DFT results

With r2SCAN, we obtain for Be2PN3 (Pnma, #62) a mass density of 3.17 g/cm3, an energy relative to competing phases of 24 meV/atom and a cohesive energy E_c of 5.37 eV/atom.

Calculations on ordered IrSn0.5Ge0.5 (Pmmn, #59) with r2SCAN yield an enthalpy of formation of -0.31 eV/atom.

With r2SCAN, we obtain for MgAl (P-6m2, #187) a cell volume per atom of 18.9 Å³ per atom.

With r2SCAN with the gap of HSE06, with independent particles, we obtain for MgAu2O4 (I41/a, #88) a 193 nm k value of the film of 1.38 and a film RI at 193 nm of 2.02.

With r2SCAN, we obtain for Pt2Te13 (P21/m, #11) (wavelength: 633, thickness: 10) a CIELAB b* of 1, a chroma of 2, a solar absorption efficiency of a flat surface of 44 %, a light transmittance τ_v of a layer of thickness 10 nm under daylight illumination of 27 %, a width of the hyperbolic energy window of 0.00 eV and a reflectivity difference ΔR between polarisations at λ = 633 nm of 31 points.

Calculations on Nb2N (niobium subnitride) (P4/mmm, #123) with r2SCAN yield a magnetic moment of 0.00 μ_B/atom.

With r2SCAN+rVV10, we obtain for SbAsTe3 (Pnma, #62) a calculated smallest direct band-gap energy E_g,dir of 0.70 eV.

With G0W0 from r2SCAN (with r2SCAN's spin-orbit coupling added), we obtain for wolframite-type gallium orthotantalate a calculated spin-orbit-corrected G0W0 minimum direct gap of 5.77 eV and a calculated G0W0+SOC direct–fundamental gap difference of 0.18 eV.

With PBEsol, we obtain for Ba2Re2O9 (P212121, #19) a bulk modulus of 53 GPa.

With HSE06, we obtain for KTaW2Si6N12 (P-62m, #189) a calculated energy gap of 2.24 eV.

Calculations on LiGaTi2O6 (C2/m, #12) with DD-r2SCANH with spin-orbit coupling yield a calculated energy gap of 5.27 eV.

Calculations on Li3CaSbO5 (P-1, #2) with r2SCAN yield a cell volume per atom of 10.9 Å³ per atom.